* gas-phase reaction CH3C(CH2)NCH2 → CH3CCH + CH2NH: r2SCAN+rVV10//PBE0-D3(BJ) (remark: not checked against measurements) Δ$_r$H(298 K) 163.1 kJ/mol
* the gas-phase reaction Ir(MeCp)(cod) → Ir(cyclo[CH2CH2CHCHCH2CHCHCH])(MeCp) + H, cod: 1,5-cyclooctadiene: r2SCAN-D4//PBE0-D3(BJ) (remark: not checked against measurements) Δ$_r$H(298 K) 359.4 kJ/mol
* the gas-phase reaction SiMe2Cl2 + H2O → SiMeCl2(OH) + CH4: ωB97M(2)//PBE0-D3(BJ) ΔH$_{rxn}$ at 298 K -101.6 kJ/mol
* the gas-phase reaction AlH(CH3)I → Al(CH3) + HI: PBE0-D3(BJ) (remark: the same calculation in ωB97M-V missed its lab check) Δ$_r$H(298 K) 263.9 kJ/mol, entropy change on reaction at a temperature of 298 K and a pressure of 1 bar 112 J/(mol K)
* gas-phase reaction GeMe4 + H2O → GeMe3(OH) + CH4: ωB97M-V//PBE0-D3(BJ) (remark: not checked against measurements) ΔH$_{rxn}$ at 298 K -53.0 kJ/mol, G(products) − G(reactants) at 298 K and 1 bar -57 kJ/mol, G(products) − G(reactants) at 500 K and 1 bar -59 kJ/mol, G(products) − G(reactants) at 700 K and 1 bar -61 kJ/mol
* gas-phase reaction SiI3OCH3 → SiHI3 + HCHO: PBE0-D3(BJ) (remark: not checked against measurements) Δ$_r$H(298 K) 196.9 kJ/mol, entropy change on reaction at a temperature of 298 K and a pressure of 1 bar 151 J/(mol K)
* the gas-phase reaction WF5 → WF4 + F: rev-vdW-DF2//PBE0-D3(BJ) Δ$_r$H(298 K) 474.8 kJ/mol
* bimolecular oxidative-addition reaction between RhCl₃(g) and NH₃(g) producing RhH(NH₂)Cl₃(g): PW6B95-D3(BJ)//ωB97X-D3(BJ) (remark: the same calculation in ωB97M-V missed its lab check on transition metals' reaction enthalpies; a ground state's spin is unsure; a species has a lower, rearranged form) Δ$_r$H(298 K) 37.8 kJ/mol
* the gas-phase reaction Hf(CH3O)3Cp + SiF(OH)(OSiH3)2 → Hf(OSiF(OSiH3)2)(CH3O)2Cp + CH3OH, second reactant: a molecular model of a silanol beside a fluoride; surface modeled: silica: ωB97M-V//ωB97X-D3(BJ) (remark: not checked against measurements) Δ$_r$H(298 K) -39.7 kJ/mol, reaction Gibbs energy Δ$_r$G at 100 °C and 1 bar -17.2 kJ/mol, reaction Gibbs energy Δ$_r$G at 200 °C and 1 bar -11.4 kJ/mol, reaction Gibbs energy Δ$_r$G at 300 °C and 1 bar -5.7 kJ/mol, reaction Gibbs energy Δ$_r$G at 400 °C and 1 bar 0.0 kJ/mol
* the gas-phase reaction Ga(OtBu)3 + NH3 → Ga(NH2)(OtBu)2 + tBuOH: ωB97M(2)//PBE0-D3(BJ) (remark: not checked against measurements) ΔH$_{rxn}$ at 298 K 29.9 kJ/mol
* abstraction reaction GeCl$_2$ + H → GeCl + HCl in the gas phase: ωB97M-V//ωB97X-D3(BJ) Δ$_r$H(298 K) -25.6 kJ/mol, reaction Gibbs energy Δ$_r$G at 100 °C and 1 bar -34.0 kJ/mol, reaction Gibbs energy Δ$_r$G at 200 °C and 1 bar -36.0 kJ/mol, reaction Gibbs energy Δ$_r$G at 300 °C and 1 bar -37.8 kJ/mol, reaction Gibbs energy Δ$_r$G at 400 °C and 1 bar -39.3 kJ/mol
* gas-phase reaction SiH3(NEt2) → SiH2 + HNEt2: ωB97M(2)//PBE0-D3(BJ) (remark: not checked against measurements) ΔH$_{rxn}$ at 298 K 267.4 kJ/mol